transition-state theory on r²SCAN-D4//PBE0-D3(BJ) gives the gas-phase reaction W(OEt)6 → W(OH)(OEt)5 + C2H4 (remark: not checked against measurements) a log10(k∞/s⁻¹) at 200 °C of -13.2, a log10(k∞/s⁻¹) at 300 °C of -8.5 and a log10(k∞/s⁻¹) at 400 °C of -5.1. transition-state theory on ωB97M-V//PBE0-D3(BJ) gives the gas-phase reaction BiH2(NMe2) → BiH + HNMe2 (remark: not checked against measurements; the products need a change of spin) a log10(k∞/s⁻¹) at 200 °C of -2.6, a log10(k∞/s⁻¹) at 300 °C of 0.2 and a log10(k∞/s⁻¹) at 400 °C of 2.1. transition-state theory on PBE0-D3(BJ) predicts that the gas-phase reaction V(NMe2)4 → VH(NMe2)3 + MeN=CH2 (remark: not checked against measurements) has a log10(k∞/s⁻¹) at 200 °C of -10.3, a log10(k∞/s⁻¹) at 300 °C of -6.1 and a log10(k∞/s⁻¹) at 400 °C of -3.1. transition-state theory on PBE0-D3(BJ) gives the gas-phase reaction Si(NHiPr)(OMe)3 → SiH(OMe)3 + HN=CMe2 (remark: not checked against measurements) a log10(k∞/s⁻¹) at 200 °C of -20.2, a log10(k∞/s⁻¹) at 300 °C of -14.4 and a log10(k∞/s⁻¹) at 400 °C of -10.4. transition-state theory on ωB97M-V//PBE0-D3(BJ) gives the gas-phase reaction SiH3(NEt2) → SiH2 + HNEt2 (remark: not checked against measurements) a log10(k∞/s⁻¹) at 200 °C of -17.3, a log10(k∞/s⁻¹) at 300 °C of -11.9 and a log10(k∞/s⁻¹) at 400 °C of -8.2. transition-state theory on r²SCAN-D4//PBE0-D3(BJ) gives the gas-phase reaction BCl2(NHEt) → BCl2(NH2) + C2H4 (remark: not checked against measurements) a log10(k∞/s⁻¹) at 200 °C of -22.3, a log10(k∞/s⁻¹) at 300 °C of -16.0 and a log10(k∞/s⁻¹) at 400 °C of -11.5. transition-state theory on r²SCAN-D4//PBE0-D3(BJ) predicts that the gas-phase reaction SnH3Br → SnH2 + HBr (remark: not checked against measurements; the saddle lies below the separated products) has a log10(k∞/s⁻¹) at 200 °C of -5.0, a log10(k∞/s⁻¹) at 300 °C of -1.6 and a log10(k∞/s⁻¹) at 400 °C of 0.7. transition-state theory on CCSD(T)//PBE0-D3(BJ) gives the gas-phase reaction InH2(OiPr) → InH + iPrOH (remark: not checked against measurements) a log10(k∞/s⁻¹) at 200 °C of -6.4, a log10(k∞/s⁻¹) at 300 °C of -3.0 and a log10(k∞/s⁻¹) at 400 °C of -0.6. transition-state theory on ωB97M-V//PBE0-D3(BJ) predicts that the gas-phase reaction TiH(NMe2)3 → Ti(NMe2)2 + HNMe2 (remark: not checked against measurements; the saddle lies below the separated products; unsure, as CCSD(T) disagrees; the program warned about an electronic state; the products need a change of spin) has a log10(k∞/s⁻¹) at 200 °C of -8.3, a log10(k∞/s⁻¹) at 300 °C of -4.5 and a log10(k∞/s⁻¹) at 400 °C of -1.8. transition-state theory on ωB97M(2)//PBE0-D3(BJ) gives the gas-phase reaction Cd(NMe2)2 → CdH(NMe2) + MeN=CH2 (remark: not checked against measurements) a log10(k∞/s⁻¹) at 200 °C of -6.5, a log10(k∞/s⁻¹) at 300 °C of -3.1 and a log10(k∞/s⁻¹) at 400 °C of -0.6. transition-state theory on r²SCAN-D4//PBE0-D3(BJ) predicts that the gas-phase reaction Pb(OMe)4 → PbH(OMe)3 + HCHO (remark: not checked against measurements) has a log10(k∞/s⁻¹) at 200 °C of -4.9, a log10(k∞/s⁻¹) at 300 °C of -1.7 and a log10(k∞/s⁻¹) at 400 °C of 0.6. transition-state theory on ωB97M(2)//ωB97M-V predicts that the gas-phase reaction MoHI3 → MoI2 + HI (remark: not checked against measurements; the products need a change of spin) has a log10(k∞/s⁻¹) at 200 °C of -13.3, a log10(k∞/s⁻¹) at 300 °C of -8.5 and a log10(k∞/s⁻¹) at 400 °C of -5.1.